First-principles data

Calculations on subsurface N_i at the Si-terminated hexagonal MoSi2(10-11) surface (7 N adatoms per cell (9.8 nm⁻²), the most weakly bound one moved to its preferred site between 2.15 and 4.3 Å deep while the rest remain adsorbed) with rev-vdW-DF2 (remark: this method missed its lab check on pure metals; the layer reconstructs the surface, and other reconstructions may be lower; a whole plane shifted sideways, so it may depend on the slab's size) yield an energy relative to N on the surface of 2.27 eV.
Calculations on a C atom (in a molecule with no bond to the surface; bonded to 4 C) of intact adsorbed dicobalt hexacarbonyl tert-butylacetylene on hydroxyl-terminated α-Al2O3(0001) at a bridging OH coverage of 15.3 nm⁻² (at a coverage of 0.73/nm²) with PBEsol ΔSCF on r2SCAN+rVV10 geometries (remark: its lab check passed, but had no case like this) yield a core-level C 1s binding energy (from the vacuum level of the adsorbate-free surface, calibrated to one measured line) of 290.40 eV.
Calculations on the Y_Zr-C_O complex in ordered Hf0.5Zr0.5O2 [Pc] (polar orthorhombic phase, Hf and Zr in alternate (001) planes, charge +2, spin 1/2, on the O site with 2 Hf and 2 Zr at a mean 2.19 Å, about C1 symmetry, nucleus: Zr with 6 O at 2.06 to 2.19 Å and 1 C at 2.34 Å, 2.34 Å from the atom with the most spin) with DD-PBE0 on HSE06 geometries (remark: the isotropic part lacks core polarization) yield an axial ⁹¹Zr hyperfine coupling b (A∥ = a + 2b) of -5.25 MHz.
With G0W0@ωB97X-D3(BJ)//ωB97X-D3(BJ), we obtain for gaseous Ni(PMe3) (name: (trimethylphosphine)nickel) (remark: not checked against measurements; a ground state's spin is unsure) a binding energy of occupied level 1 (counted from the highest, with levels of like energy grouped) of 5.5 eV, a binding energy of occupied level 2 (counted from the highest, with levels of like energy grouped) of 5.6 eV, a binding energy of occupied level 3 (counted from the highest, with levels of like energy grouped) of 6.0 eV, a binding energy of occupied level 4 (counted from the highest, with levels of like energy grouped) of 10.0 eV, a binding energy of occupied level 5 (counted from the highest, with levels of like energy grouped) of 11.8 eV and a binding energy of occupied level 6 (counted from the highest, with levels of like energy grouped) of 13.7 eV.
Calculations on a single layer of NbOI2-type TaOF2 (paraelectric reference structure, own optimized lattice constants) with DFT (r2SCAN) (remark: not checked against measurements; it has no polar well) yield an energy relative to the polar form of 0.0 meV per 8-atom cell.
Calculations on gaseous SiMe3(O2CH) (name: (formato)trimethylsilane) with G0W0@ωB97X-D3(BJ)//ωB97X-D3(BJ) yield a binding energy of occupied level 13 (counted from the highest, with levels of like energy grouped) of 17.8 eV.
Calculations on F on O's site next to a vacancy of Ga in beta-Ga2O3 [C2/m] (on the Ga site with 4 O neighbours at a mean 1.84 Å and the O site with 3 Ga neighbours at a mean 1.91 Å, net spin 1 μB at charge -1 and 0 μB at charge -2, in a metastable form at charge -1) with DD-r2SCAN (remark: the host also self-traps holes; from an extrapolated curve; such barriers missed their lab check, and real ones can be far lower) yield a classical capture barrier from the configuration-coordinate curves (hole capture at charge -2) of 0.23 eV.
Calculations on the Cd_Si defect in 4H-silicon carbide [P6_3mc] (4H polytype, charge 0, spin 1, on the hexagonal site of Si, about Cs symmetry, nucleus: Si with 4 C at 1.84 to 1.89 Å, 1.84 Å from the atom with the most spin, mean of 2 alike) with DD-PBE0 on HSE06 geometries (remark: the isotropic part lacks core polarization) yield an isotropic ²⁹Si hyperfine coupling a of 8.98 MHz and an axial ²⁹Si hyperfine coupling b (A∥ = a + 2b) of -0.23 MHz.
With RPBE//rev-vdW-DF2, we obtain for MoO2Cl2(a) → MoOCl2(a) + O(a) on Si-terminated Mo3Si(110) predosed to a coverage of 5.9 I atoms/nm² (supercell area of 1.35 nm²) (remark: the barrier may be far too high, as the path may not begin at the reactant's lowest pose; the saddle has no imaginary mode on a rigid slab; the layer rearranges into a higher form than its reference, and a lower one may exist) an energy of the transition state relative to the gas-phase reactant of 2.47 eV.
With HSE06 on r2SCAN geometries, we obtain for an In atom (with a share of the trapped electrons; neighbours O at 2.18, 2.21 and 2.24 Å; nearest metal Ga at 2.66 Å; 1.88 Å from the defect) at an O vacancy holding one H (charge -1; as H on metal; the missing O was bonded to 1 In, 1 Ga and 1 Zn; nearest metals Ga at 1.6 Å, In at 1.9 Å, Zn at 1.9 Å, Ga at 3.2 Å and In at 3.5 Å) in amorphous InGaZnO4 generated with a cooling rate of 3 K/ps (remark: such values missed their lab check, which had only other elements; a learned potential made the glass; metals trap two of the electrons, and in HSE06 such forms are almost never as stable as charge +1; includes a lasting rearrangement of the glass; the sign means little, as η is near 1) a quadrupole coupling C_Q of ¹¹⁵In of -333 MHz and a field-gradient asymmetry η of 0.91.
Calculations on the H-transfer step from adsorbed CHCHCCHCH to the Rh(100) surface, CHCHCCHCH* → CHCHCCHC* + H* with r2SCAN+rVV10//rev-vdW-DF2 (remark: not checked against measurements) yield a reaction energy (each species adsorbed separately) of 0.30 eV.
Calculations on hydrolytic Si–N scission mediated by aqueous NH3 in a Si(NH2)(OH)2-NHSiH3 cluster representing silicon nitride (with 3 extra explicit water molecules and 1 M etchant, via an associative route) with PBE0-D3(BJ)/SMD//B3LYP-D4 (remark: this method missed its lab check) yield a Gibbs energy of the fourth transition state relative to the separated reactants (H transfer, 25 °C) of 31.5 kJ/mol, a Gibbs energy of the fourth intermediate relative to the separated reactants (adduct, 25 °C) of 19.2 kJ/mol and a Gibbs energy of the product complex relative to the separated reactants (25 °C) of -13.8 kJ/mol.
Calculations on a superlattice of alternating (100) layers of anatase TiO2 and GeO2 (3 and 1 cation planes in turn, stress-free, space group Pmma, the ideal anatase cell's axes, single domain at 0 K and fixed strain) with DFT (PBEsol) (remark: the same calculation in r2SCAN+rVV10 missed its lab check) yield a permittivity between fields of ±1 MV/cm (normal to the layers) of 34.4, a polarization induced by 1 MV/cm (normal to the layers) of 2.95 μC/cm² and an energy density stored at 1 MV/cm (normal to the layers) of 1.48 J/cm³.
Calculations on Hf0.5Zr0.5O2:Ba (Pca2₁, 3.12% cation-site substitution, 1.56% of O sites vacant for charge balance) (biaxially strained (0%) (001) film, single Zr16Hf15BaO63 SQS, coherent polarization reversal by exchange of the polar and nonpolar spacer layers) with DFT (r2SCAN) (remark: not checked against measurements) yield an energy of the reversed state relative to the start, with the dopants left in place of 25.5 meV per formula unit and a spontaneous polarization (half the charge switched along c) of 47.0 μC/cm².
Calculations on NiI2 on a NiSi(010) surface terminated by both Ni and Si atoms (indexed with b < a < c) with detailed balance with unit sticking on optB88-vdW//rev-vdW-DF2 (remark: the same calculation in rev-vdW-DF2 missed its lab check on binding energies) yield a log10 of the desorption rate constant in s⁻¹ (200 °C) of -27.6, a log10 of the desorption rate constant in s⁻¹ (300 °C) of -19.7 and a log10 of the desorption rate constant in s⁻¹ (400 °C) of -14.2.
Calculations on the reaction Co(EtCp)2* → Co(cyclo[C(CHCH3)CHCHCHCH])(EtCp)* + H* on Si-terminated CoSi2(111) precovered with 4.7 I per nm² (supercell area of 1.49 nm²) with RPBE//rev-vdW-DF2 (remark: includes a transfer of charge that depends on the cell, and is probably overstated) yield an activation barrier from the adsorbed reactant of 1.43 eV.